{"formula": "ordered In₀.₂Ga₀.₈Bi", "sg": "I4̄m2, No. 119", "xc": "hybrid DFT (HSE06)", "remark": "without LO-TO splitting", "highest optical phonon frequency at Γ [cm-1]": 194}
{"formula": "MnP-type palladium monosilicide", "case": "-3% equibiaxial strain in (001), other strain components zero", "xc": "DFT (r2SCAN)", "D(E) averaged from about 0.2 eV below to about 0.2 eV above EF [states/eV per atom]": 0.255, "total energy per atom referenced to zero strain [meV/atom]": 32.11, "average in-plane stress (σxx + σyy)/2 (tensile > 0) [GPa]": -12.54}
{"formula": "vanadium-gallium", "sg": "Pm3̄n, No. 223", "case": "lattice parameters set to Nb₃Ga values", "xc": "hybrid DFT (HSE06)", "total magnetic moment per atom [μB/atom]": 1.0}
{"formula": "CdPbBr6", "sg": "R-3", "xc": "DFT-PBEsol", "c33 [GPa]": 41.61, "c44 [GPa]": 12.55, "Poisson's ratio (Hill)": 0.294, "speed of sound (longitudinal, polycrystalline) [km/s]": 2.423, "vt (polycrystal) [km/s]": 1.309, "θD^el [K]": 139.7}
{"formula": "hexagonal vanadium disilicide", "case": "(112̄0) biaxial strain, ε = +2%", "xc": "hybrid DFT (HSE06)", "calculated band gap Eg [eV]": 0.0, "experiment": "unstrained VSi2 (P6222): band gap = 0 eV (a metal, no gap)"}
{"formula": "yttrium cobalt phosphide YCo₂P₂", "sg": "I4/mmm, No. 139", "case": "(100) biaxial strain, ε = -2.4%", "xc": "hybrid DFT (HSE06)", "volume per atom [Å³/atom]": 13}
{"formula": "zinc indium aluminum oxide ZnInAlO₄", "sg": "Imma, No. 74", "xc": "hybrid DFT (HSE06)", "calculated lowest direct bandgap [eV]": 3.868}
{"formula": "ordered LuAl₀.₅Ga₀.₅WO₆", "sg": "P3̄, No. 147", "xc": "hybrid DFT (HSE06)", "calculated lowest direct bandgap [eV]": 5.123}
{"formula": "barium gold silicide Ba₂Au₃Si", "sg": "Pmm2, No. 25", "xc": "vdW-DF-cx", "remark": "doubtful: it includes the strain energy of another functional's geometry", "formation energy from the elements [eV per atom]": -0.6}
{"formula": "LaGa4", "sg": "I4/mmm", "xc": "DFT (r2SCAN)", "basal-plane resistivity due to electron-phonon scattering at 300 K [micro-ohm cm]": 19.26, "phonon resistivity ρph parallel to c at T = 300 K [micro-ohm cm]": 67.67, "electron-phonon coupling constant λ": 0.527, "electronic mean free path at T = 300 K [nm]": 7.022}
{"formula": "Sr3NF3", "sg": "Pm-3m", "xc": "PET-OMAD-S (machine-learned potential)", "remark": "without LO-TO splitting", "highest optical phonon frequency at Γ [cm-1]": 310}
{"formula": "gold tin antimonide AuSnSb", "sg": "P3m1, No. 156", "case": "P = 3 GPa", "xc": "DFT (r2SCAN)", "remark": "without LO-TO splitting", "highest optical phonon frequency at Γ [cm-1]": 131}
{"formula": "TiNb2Mn3", "sg": "P4/mmm", "xc": "r²SCAN+rVV10", "remark": "doubtful: it includes the strain energy of another functional's geometry", "formation energy from the elements [eV per atom]": -0.1}
{"formula": "SrCaPt₂Ga intermetallic", "sg": "Imm2, No. 44", "xc": "hybrid DFT (HSE06)", "volume per atom [Å³/atom]": 23}
{"formula": "MgHg2Zn3S6", "sg": "P3m1", "xc": "DFT (r2SCAN)", "formation energy from the elements [eV per atom]": -0.8}
{"formula": "KLi₂Bi intermetallic", "sg": "Pmmn, No. 59", "xc": "SevenNet-0 (machine-learned potential)", "θD^el [K]": 155.5}